DFT-PBEsol predicts that CuIn (P-1) (in the AuIn lattice) has a calculated band gap of 0.00 eV.
r2SCAN+SOC gives La2AgCu (Fm-3m) a calculated band gap of 0.00 eV.
WC predicts that Mg5ZnO6 (P-3m1) has a calculated band gap of 3.51 eV.
DFT-PBEsol gives Ag2SiSe3 (P21/c) a calculated band gap of 0.61 eV.
hybrid DFT (HSE06) predicts that Hf2ZrN4 (C2/m) has a calculated band gap of 1.83 eV.
vdW-DF gives MgVPO2F8 (Cm) a calculated band gap of 2.30 eV.
DD-RSH-CAM gives GdOF (P4/nmm) a calculated band gap of 4.99 eV.
HISS predicts that Ag2CdTiS2Te2 (Fmm2) has a calculated band gap of 1.08 eV.